DFT results

## MgZn3Se2Te2 (space group P3m1)
r2SCAN meta-GGA results
lattice constant a: 4.207 Å
lattice constant c: 13.97 Å

## Cs2TeCl4Br2 (space group I4/mmm)
PET-MAD-S 1.6 (machine-learned potential) results
volume: 34.2 Å³ per atom